Calculated properties

Q: What does PBEsol+D3(BJ) give for InGa3SeS3 (P3m1) (uniaxial strain ε = -3% along [0001])?
A: The average volume per atom is 21.5 Å^3/atom.

Q: What does r²SCAN give for In2ScAlN4 (Cm) (uniaxial strain ε = -2% along [100])?
A: The average volume per atom is 13.8 Å^3/atom.

Task: estimate the LDA result for Pb4C3Ge (P-4m2).
Answer: average volume per atom 19.8 Å^3/atom

Q: What does PBEsol give for MnNi3Al2 (I4/mmm) (I4/mmm ordered phase, 67% dissimilar pairs)?
A: The average volume per atom is 11.7 Å^3/atom.